According to LDA on r2SCAN+rVV10 geometries, a shorted capacitor of polar (Pca21) Hf0.5Zr0.5O2 (111) between Ru(0001) electrodes (6 cation planes thick, ordered alloy, hcp Ru strained to fit the film, abrupt single-domain model, polarization counted from cubic fluorite, with Pt in place of the metal of the electrode's first plane at its top interface, polarized toward the top interface) (remark: not checked against measurements) has an out-of-plane electric field E_film (negative if opposed to the polarization P) of 1.7 MV/cm.
At the PBE0-D3(BJ)/SMD//B3LYP-D4 level, the aqueous cleavage of the Ge-Ge bond of GeH-Ge at a corner of a ten-atom cage cut from germanium and capped with H, as on a (111) face (a cluster model of germanium) by F⁻ (direct reaction in 1 M etchant without forming an adduct, 3 extra explicit solvent waters) (remark: this method missed its lab check; the change with temperature is unreliable; ωB97M-V's barriers for Ge and SiGe are far above those from measured etch rates) shows a lg(k/s⁻¹) per bond from Eyring theory at 80 °C and c(etchant) = 1 mol/L of -13.5.
According to hybrid DFT (HSE06), the Cu–La complex (Cuᵢ–La_Hf) in monoclinic hafnium oxide (No. 14) (ground-state configuration in each charge state) (remark: the supercell may bias an open shell's anisotropy; not checked against measurements) has a Fermi level above E_V at which the stable charge state changes between +2 and +1, for a hydrostatic volume change of -1.5% of 0.890 eV, a Fermi level above E_V at which the stable charge state changes between +2 and +1, for a hydrostatic volume change of +1.5% of 0.965 eV, a Fermi level above E_V at which the stable charge state changes between +2 and +1, with -2% biaxial strain in the (001) plane of 0.944 eV, a Fermi level above E_V at which the stable charge state changes between +2 and +1, with +2% biaxial strain in the (001) plane of 0.962 eV, an ε(+2/+1) − E_VBM under [100] uniaxial stress at -1% strain of 0.922 eV and an ε(+2/+1) − E_VBM under [100] uniaxial stress at +1% strain of 0.920 eV.
At the HSE06 on r2SCAN+rVV10 geometries level, sphalerite-structure AlN:(Zn,Mo) with 25 at.% Zn and 8.33 at.% Mo relative to all cations (no applied stress, one SQS realization with cell contents Al₃₂Zn₁₂Mo₄N₄₈) (remark: not checked against measurements; an electronic state is unsure; a structure has almost no gap, so the k-mesh may be too coarse) shows an energy difference from the wurtzite phase, E − E_wurtzite of -22.5 meV per formula unit.